First-principles data

| crystal | symmetry | functional | result |
|---|---|---|---|
| LaAu5 | P6/mmm | r²SCAN | bulk resistivity times mean free path along the axis where the product is largest 25.2 ×10⁻¹⁶ Ω m² |
| LaY5Se6 | C2/m | r²SCAN | intraband plasma frequency 5.36 eV; v_F,rms 7.16 ×10⁵ m/s; resistivity–mean free path product (ρλ) 13.0 ×10⁻¹⁶ Ω m²; ω_p,min 5.21 eV; Drude plasma energy (maximum over directions) 5.52 eV; product of resistivity and electron mean free path along the most favourable axis 12.5 ×10⁻¹⁶ Ω m² |